crystal; system; method; remark; activation energy from the adsorbed state [eV]; ETS − E(separated reactants) [eV]; overall reaction barrier, maximum energy rise from any state to a subsequent state, including product desorption [eV]
amorphous InGaZnO4 with a surface OH concentration of 6.9 per nm²; reaction O-H* + SiH3(NiPr2) → O-SiH3* + HNiPr2 (first ligand exchange), lateral cell area of 1.16 nm²; rev-vdW-DF2//r2SCAN+rVV10; "r2SCAN+rVV10 missed its lab check on barriers; a higher saddle may lie on the way; one patch of a glass that a learned potential made"; 0.44; -0.34; 0.44